Computed values

Q: What does r2SCAN+rVV10//rev-vdW-DF2 give for CH<sub>3</sub>C(C)C(C)CH<sub>3</sub>* dissociation to CH<sub>3</sub>C(C)C(C)CH<sub>2</sub>* + H* on the RuAl(110) surface exposing both Al and Ru (remark: the same calculation in rev-vdW-DF2 missed its lab check; the slab's lower magnetic state isn't used)?
A: The energy barrier for the surface reaction from the adsorbed initial state is 0.87 eV.

Task: estimate the r2SCAN + harmonic transition-state theory result for F hopping between interstitial positions in WN (Pm-3m) (at the energy minimum F displaces one N atom and sits on its lattice site) (remark: not checked against measurements; the lowest interstitial has a host atom off its site, which may take a high barrier to reach; in the undisturbed crystal it would dissolve less, bind to vacancies much more strongly and perhaps move faster; a lower path may have been missed; most of the impurity would be trapped at vacancies, so a measured diffusivity would be lower; reaching this path from the most stable site may cost more).
Answer: log10 of the diffusion pre-exponential factor D<sub>0</sub> (m²/s) at 400 °C -6.8

Q: What does DFT-r2SCAN give for a Zn atom (bonded to 5 O; 3.90 Å from the defect) at an O vacancy holding one H (charge +1; as H on metal; the missing O was bonded to 1 Ga and 3 Zn; nearest metals Ga at 1.7 Å, Zn at 2.2 Å, Zn at 2.3 Å, Zn at 2.6 Å and Zn at 3.4 Å) in amorphous Ga-Zn oxide (Ga:Zn = 1:2) (remark: such values missed their lab check; a learned potential made the glass)?
A: The ⁶⁷Zn quadrupole coupling C_Q (eQV_zz/h) is -23.4 MHz and the η<sub>Q</sub> is 0.34.

Q: What does rev-vdW-DF2 give for the band of the wag of BH2 bonded to two Ge (one mode per cell) at the reacting site after the step BH3(g) → BH2* + H* (at the two atoms of one dimer (bare Ge and bare Ge)) on clean Ge(001)-2×1 (2.6 nm² cell) (remark: other bonds also changed, which the equation doesn't show; the product may have lower forms)?
A: The wave number (harmonic) is 726 cm^-1.

Task: estimate the HSE06-D3(BJ)//r2SCAN+rVV10 with a ωB97M-V cluster correction result for the reaction N-H* + W(NtBu)2(NMe2)2 → N-W(NtBu)(NHtBu)(NMe2)2* (addition across a double bond) on (0001) surface of β-Si<sub>3</sub>N<sub>4</sub> covered with NH<sub>2</sub> (6.0 nm⁻²) and NH (6.0 nm⁻²) (cell area 1.50 nm²) (remark: not checked against measurements).
Answer: reaction barrier with respect to the adsorbed initial state 1.99 eV, TS energy relative to isolated reactants 1.09 eV, reverse barrier height 1.15 eV and overall reaction barrier, taken as the largest uphill energy difference from any earlier to any later state 1.99 eV

Task: estimate the r2SCAN-D4//ωB97X-D3(BJ) result for the reactant complex of the gas-phase protolysis Rh(C2H4)2Cp + HBr → Rh(C2H4)2Br + CpH (singlet state) (remark: not checked against measurements).
Answer: enthalpy at 298 K with respect to the infinitely separated reactants -32.9 kJ/mol

Q: What does DFT-r2SCAN give for the B–Sn complex (B<sub>Ga</sub>–Sn<sub>Ga</sub>) in hexagonal GaN (charge +1, atom: Sn with 4 N at 2.04 to 2.08 Å, part of the defect)?
A: The Sn Bader charge q (ground state) is 1.99 e.

Q: What does rev-vdW-DF2//r2SCAN+rVV10 give for the reaction In(CH3)2* → InCH3* + CH3(g) (desorption of a radical) at a surface Sb atom on otherwise adsorbate-free GaSb(110) surface (1.58 nm² supercell) (remark: not checked against measurements)?
A: The desorption energy is 1.94 eV.

Task: estimate the HSE06 ΔSCF on r2SCAN+rVV10 geometries result for a surface O atom (bonded to 2 In, and to Mo of the adsorbate; 0.3 Å above the adsorbate-free surface's top heavy atom) beside intact adsorbed MoF6 on bixbyite In<sub>2</sub>O<sub>3</sub> exposing an adsorbate-free (111) plane (coverage 0.56 × 10¹⁴ cm⁻²) (remark: its lab check passed, but had no case like this; partly dissociated, with a bond stretched by over 18%; at best metastable, as a reacted form is lower; a bond of the surface opens).
Answer: BE(O 1s) relative to E<sub>vac</sub> of the surface prior to adsorption (single-line experimental calibration) 536.30 eV and O 1s binding energy shift relative to the substrate peak 1.40 eV

Q: What does r2SCAN+rVV10 give for one HF molecule in normal-density amorphous SiO<sub>2</sub> generated by bond switching (at one cell's bottleneck, in a ring of 8 Si and 8 O atoms, centred 1.98 Å from the nearest atom of the undisturbed glass, closest contact H to O 1.60 Å) (remark: the glass is a bond-switching model)?
A: The hop length d over the migration barrier is 5.7 Å, the max. net displacement of a matrix atom in the diffusion jump is 0.1 Å, the activation energy for that single hop out of the shallower well (coarser computational settings) is 0.41 eV and the single-hop migration barrier from the deeper site (coarser settings) is 0.67 eV.

Q: What does B3LYP-D4/C-PCM give for the first transition state in the aqueous cleavage of the Si-C bond of SiH-CH2 at a corner of the cage Si4(CH2)6, whose other corners bear H (a cluster model of SiC) by acid hydrolysis with H3O⁺ (3 further explicit waters, etchant at 1 mol/L, dissociative path; at this point: 3 H transfers)?
A: The Si-C bond distance (bond to the leaving group) is 1.974 Å and the imaginary-mode frequency ν<sub>i</sub> (magnitude) is 311 cm^-1.

Task: estimate the DFT-HSE06 result for the Ga–Zn complex (Ga<sub>Al</sub>–Zn<sub>Al</sub>) in α-Al<sub>2</sub>O<sub>3</sub> (R-3c) (charge 0, spin 1/2, about C1 symmetry, nucleus: O with 2 Al at 1.81 to 1.89 Å, 1 Zn at 1.91 Å and 1 Ga at 2.01 Å, 4.1 Å from the atom with the most spin) (remark: HSE06, which gave the structure, may spread the hole too far).
Answer: ¹⁷O isotropic hyperfine coupling constant -8.89 MHz, A<sub>dip</sub>(¹⁷O) (A∥ = A<sub>iso</sub> + 2A_dip) -7.87 MHz, ¹⁷O C<sub>Q</sub> 2.32 MHz, quadrupolar asymmetry parameter η<sub>Q</sub> 0.45, integrated spin magnetization in the atom's Voronoi volume 0.045 electrons and l = 0 projected spin population in the atom's PAW sphere 0.001 electrons